Simulation summary

formula; symmetry; case; theory; remark; defect formation energy [eV]
InTe-II; -; neutral In vacancy (VIn), supercell size: 32 atoms, chemical potential limit: In-rich; PBEsol; -; 0.51
BiSb3Se2Te4; Cm, #8; neutral Te vacancy (VTe) (site 3 of 4), 30-atom supercell, elemental reference states; PET-OMat-S (machine-learned potential); doubtful: it includes the strain energy of another functional's geometry; 1.16
SrAl2Si2; P-3m1, #164; neutral Al vacancy (VAl), 30-atom supercell, elemental reference states; PET-MAD-S 1.6 (machine-learned potential); -; 2.79
PbAl2SnO6; R3; neutral Al vacancy (site 2 of 2), 40-atom cell, from the pure elements; r2SCAN; -; 7.84